First-principles data

AsBiCa4I2 (#10)
functional: r2SCAN+rVV10
conduction-band effective mass at 10° from [10−1]: 0.43 m₀
effective mass of electrons along the crystallographic b axis: 0.49 m₀
conduction-band effective mass at 10° from [101]: 0.52 m₀

CsF6NiPb (#149)
functional: r2SCAN+U
electron effective mass in the ab plane: 2.3 m₀

lithium tantalate (#62)
functional: DFT (r2SCAN)
effective mass of electrons along the crystallographic b axis: 0.82 m₀
electron effective mass along the c axis: 1.3 m₀
electron effective mass along a: 1.4 m₀

AgO8ScW2 (#1)
functional: DFT (r2SCAN)
conduction-band effective mass at 14° from [111]: 1.6 m₀
effective mass of electrons at an angle of 19° to the crystallographic b axis: 3.5 m₀
conduction-band effective mass at 16° from [1−1−1]: 9.6 m₀

O2RbY (#166)
functional: DFT (r2SCAN)
electron effective mass in the ab plane: 0.58 m₀
electron effective mass along the c axis: 0.65 m₀

BNaO3Ra (#12)
functional: DFT (r2SCAN)
electron effective mass at 3° from c*: 0.27 m₀
effective electron mass at 3° to the a direction: 0.58 m₀
effective mass of electrons along the crystallographic b axis: 0.63 m₀

kutnohorite C2CaMnO6
functional: r2SCAN+U
electron effective mass in the ab plane: 1.4 m₀
electron effective mass along the c axis: 3.0 m₀

CsK2CoH6 (R-3)
functional: DFT (r2SCAN)
electron effective mass in the ab plane: 0.67 m₀
electron effective mass along the c axis: 0.72 m₀

Cl2O6S2Zn (#147)
functional: r2SCAN+rVV10
electron effective mass in the ab plane: 1.3 m₀
electron effective mass along the c axis: 1.4 m₀

LaO12Tc3 (#161)
functional: DFT (r2SCAN)
electron effective mass in the ab plane: 10 m₀
electron effective mass along the c axis: 7.5 m₀

K4Ti4OI12 (Cm)
functional: r2SCAN+U+rVV10
electron effective mass at 14° from the normal to the bc plane: 24 m₀

LaNa2NdSe4 (#10)
functional: r2SCAN+rVV10
electron m* at 14° relative to the c axis: 0.53 m₀
effective mass of electrons along the crystallographic b axis: 0.56 m₀
electron effective mass at 14° from the normal to the bc plane: 0.67 m₀

BeCuF5 (#15)
functional: DFT (r2SCAN)
conduction-band effective mass at 2° from [101]: 2.9 m₀
effective electron mass m*_e (∥ [10−1]): 36 m₀
effective mass of electrons along the crystallographic b axis: 43 m₀

C13H11CuN3O6 (#2)
functional: r2SCAN+rVV10
conduction-band effective mass at 23° from [11−1]: 36 m₀

BaGa4O7 (#31)
functional: DFT (r2SCAN)
electron effective mass along the c axis: 0.36 m₀
electron effective mass along a: 0.37 m₀
effective mass of electrons along the crystallographic b axis: 0.37 m₀

Ag2Co2GeO6 (#12)
functional: r2SCAN+U
electron effective mass at 2° from c*: 0.32 m₀
effective mass of electrons along the crystallographic b axis: 0.46 m₀
effective electron mass at 2° to the a direction: 0.55 m₀

AgBrCl6Mo (#1)
functional: r2SCAN+rVV10
electron m* at 18° relative to the c axis: 1.2 m₀
electron effective mass at 7° from the normal to the bc plane: 2.6 m₀
electron effective mass at 23° from the normal to the ac plane: 3.3 m₀

Cl2Cr2SSe (#25)
functional: r2SCAN+rVV10
effective mass of electrons along the crystallographic b axis: 0.17 m₀
electron effective mass along a: 10 m₀
electron effective mass along the c axis: 38 m₀

At2HNp (#160)
functional: r2SCAN+rVV10
electron effective mass in the ab plane: 5.9 m₀
electron effective mass along the c axis: 2.0 m₀

BiNa4S8Y3 (#166)
functional: DFT (r2SCAN)
electron effective mass in the ab plane: 0.67 m₀
electron effective mass along the c axis: 0.91 m₀

AlCrS3 (#62)
functional: DFT (r2SCAN)
effective mass of electrons along the crystallographic b axis: 1.2 m₀
electron effective mass along a: 1.9 m₀
electron effective mass along the c axis: 12 m₀

AlGaMnO4 (#63)
functional: r2SCAN+U
electron effective mass along the c axis: 0.32 m₀
effective mass of electrons along the crystallographic b axis: 0.37 m₀
electron effective mass along a: 0.38 m₀

CrO9Sr3Ti2 (#12)
functional: r2SCAN+U
effective mass of electrons along the crystallographic b axis: 0.49 m₀
conduction-band effective mass at 20° from [101]: 0.66 m₀

Ba3Ga2N4 (#52)
functional: DFT (r2SCAN)
effective mass of electrons along the crystallographic b axis: 0.30 m₀
electron effective mass along the c axis: 0.42 m₀
electron effective mass along a: 0.71 m₀

K2Mn(SO4)2·2H2O (#2)
functional: r2SCAN+U
conduction-band effective mass at 23° from [01−1]: 0.51 m₀
conduction-band effective mass at 22° from [1−1−1]: 0.52 m₀
conduction-band effective mass at 12° from [110]: 0.57 m₀

GeNpS4Tl2 (#10)
functional: r2SCAN+rVV10
effective mass of electrons along the crystallographic b axis: 2.6 m₀
electron effective mass along the c axis: 3.4 m₀

Ag2Al2S3Se (#5)
functional: DFT (r2SCAN)
electron effective mass at 23° from c*: 0.22 m₀
effective mass of electrons along the crystallographic b axis: 0.24 m₀
effective electron mass at 23° to the a direction: 0.24 m₀

C4H9NO2S (#2)
functional: r2SCAN+rVV10
conduction-band effective mass at 19° from [011]: 2.1 m₀
conduction-band effective mass at 23° from [01−1]: 9.2 m₀
effective electron mass at 8° to the a direction: 12 m₀

AcBa2KO4 (#10)
functional: DFT (r2SCAN)
effective mass of electrons along the crystallographic b axis: 0.43 m₀
effective electron mass m*_e (∥ [101]): 0.43 m₀
effective electron mass m*_e (∥ [10−1]): 2.0 m₀

C6H6AgClO4 (#63)
functional: r2SCAN+rVV10
electron effective mass along the c axis: 0.46 m₀
electron effective mass along a: 1.5 m₀
effective mass of electrons along the crystallographic b axis: 2.0 m₀

NaBC6H3F5 (P21)
functional: r2SCAN+rVV10
effective mass of electrons along the crystallographic b axis: 0.64 m₀
effective electron mass at 23° to the a direction: 0.69 m₀
conduction-band effective mass at 4° from [10−1]: 0.89 m₀

Bi2NSbSr6 (#14)
functional: r2SCAN+rVV10
effective mass of electrons along the crystallographic b axis: 0.12 m₀
electron m* at 14° relative to the c axis: 0.15 m₀
electron effective mass at 14° from the normal to the bc plane: 0.17 m₀